First-principles data

TiNi2Al5 [I4/mmm] by HSE06 -> density of electronic states g(E) within roughly 0.4 eV on either side of the Fermi level 0.223 states/eV per atom
Zr3Co2Zn [P4/mmm] by r2SCAN+rVV10 -> density of electronic states g(E) within roughly 0.4 eV on either side of the Fermi level 0.890 states/eV per atom
MgY4AuZn2 [R-3m], In substituting for Mg, 1 in 4 by LDA -> density of electronic states g(E) within roughly 0.4 eV on either side of the Fermi level 0.873 states/eV per atom
Sr2Rh5Zn5 [No. 47], neutral vacancy on the Sr sublattice (next to 12 Rh and 6 Zn), calculated in a cell of 24 atoms by GGA-PBEsol -> density of electronic states g(E) within roughly 0.4 eV on either side of the Fermi level 0.752 states/eV per atom
Y2Pt3AlGe4 [P-4m2], Pb substituting for Ge (site 3 of 3), 1 in 16 by r²SCAN -> density of electronic states g(E) within roughly 0.4 eV on either side of the Fermi level 0.273 states/eV per atom
Hf2S [No. 194], Y replacing Hf, 1-in-16 replacement by SG4 -> density of electronic states g(E) within roughly 0.4 eV on either side of the Fermi level 0.433 states/eV per atom
Nb2Cu3Si [P63/mmc], Cr substituting for Nb, 1 in 12 by AM05 -> density of electronic states g(E) within roughly 0.4 eV on either side of the Fermi level 0.864 states/eV per atom, spin polarization around the Fermi energy -7.78 %, total spin magnetic moment of the cell 2.518 Bohr magnetons, largest single-site spin moment (m_max) 2.860 Bohr magnetons
W4MoGe5Si5 [No. 1], Bi replacing Ge (next to 2 Ge, 3 Si and 5 W), 1-in-10 replacement by HSEsol -> density of electronic states g(E) within roughly 0.4 eV on either side of the Fermi level 0.135 states/eV per atom
Hf2Si [I4/mcm] by mBEEF -> density of electronic states g(E) within roughly 0.4 eV on either side of the Fermi level 0.434 states/eV per atom
TiCrAlC [No. 187] by GGA-PBEsol -> density of electronic states g(E) within roughly 0.4 eV on either side of the Fermi level 0.693 states/eV per atom
CsCl-type RuSi [No. 221], Au replacing Ru, 1-in-16 replacement by r2SCAN+SOC -> density of electronic states g(E) within roughly 0.4 eV on either side of the Fermi level 0.307 states/eV per atom
Sr3Pd2As3 [Cmcm] by rev-vdW-DF2 -> density of electronic states g(E) within roughly 0.4 eV on either side of the Fermi level 0.368 states/eV per atom
L12 MnNi3 [No. 221], Y replacing Mn, 1-in-8 replacement by r²SCAN -> density of electronic states g(E) within roughly 0.4 eV on either side of the Fermi level 0.626 states/eV per atom, spin polarization around the Fermi energy -32.01 %, total spin magnetic moment of the cell 39.01 Bohr magnetons, largest single-site spin moment (m_max) 3.634 Bohr magnetons
Ba2MgAg3Zn4 [P-4m2], neutral Ag-on-Zn antisite (site 2 of 3), 30-atom cell by HSE06 -> density of electronic states g(E) within roughly 0.4 eV on either side of the Fermi level 0.467 states/eV per atom
HfTi5Nb2N8 [No. 139], vanadium replacing Ti (site 1 of 2), 1-in-10 replacement by r²SCAN -> density of electronic states g(E) within roughly 0.4 eV on either side of the Fermi level 0.436 states/eV per atom, spin polarization around the Fermi energy -2.39 %, total spin magnetic moment of the cell 0.930 Bohr magnetons, largest single-site spin moment (m_max) 1.681 Bohr magnetons
HfZrNb2Si2 [I4mm], Al substituting for Si (next to 4 Hf, 4 Nb and 1 Zr), 1 in 10 by v2-sregTM -> density of electronic states g(E) within roughly 0.4 eV on either side of the Fermi level 0.536 states/eV per atom